Simulation summary

| crystal | space group | theory | remark | theoretical band gap [eV] | expt. |
|---|---|---|---|---|---|
| monoclinic Sr₂Nb₂O₇ | C2/m | r2SCAN | - | 4.5 | Sr2Nb2O7 (layered perovskite, Cmc21): band gap 3.9 eV |
| monoclinic BeP₂ | P2₁/c | r2SCAN | - | 1.2 | - |
| matlockite-type CaHCl | - | r2SCAN | - | 4.2 | - |
| ullmannite-type BiIrTe | - | r2SCAN | - | 0.7 | - |
| tetragonal ZnGaAlS₄ | I4̄ | r2SCAN | - | 3.5 | - |
| tetragonal Sr₃Co₂O₄Cl₂ | I4/mmm | r²SCAN+U | - | 2.0 | - |
| cubic TbS | Fm3̄m | r2SCAN | 4f levels left out | 0.0 | - |
| CrPO4 | Imma | r²SCAN+U | - | 2.9 | - |
| orthorhombic Sr₂PO₃N | Pnma | r2SCAN | - | 4.4 | - |
| monoclinic NbSe₂Br₂ | C2/m | r²SCAN+rVV10 | - | 1.1 | - |
| Ba(AsF6)2 | Pm-3m | r2SCAN | - | 6.1 | - |
| tetragonal OsO₂ | P4₂/mnm | r2SCAN | - | 0.0 | - |